CrAuTeSe (space group R3m)
functional: r2SCAN+rVV10
ΔEf: -0.36 eV/atom

fluorite-type ErH2
functional: r²SCAN
ΔEf: -0.80 eV/atom
lab value: formation enthalpy = -49 kcal/mol (298 K)

HgLiB3O6 (space group P2_1)
functional: HSE
ΔEf: -2.08 eV/atom

La4Ge4Br (space group I-4m2)
functional: r2SCAN+rVV10
ΔEf: -1.11 eV/atom

Ca3GeO (space group C222_1)
functional: HSE
ΔEf: -1.58 eV/atom

PaRhPb (space group F-43m)
functional: r²SCAN
ΔEf: -0.54 eV/atom

HgTe (space group F-43m)
functional: r²SCAN
ΔEf: -0.20 eV/atom
lab value: formation enthalpy = -33.9 kJ/mol, or -0.176 eV/atom (298 K)

PdCaH2 (space group P4/mmm)
functional: r²SCAN
ΔEf: -0.61 eV/atom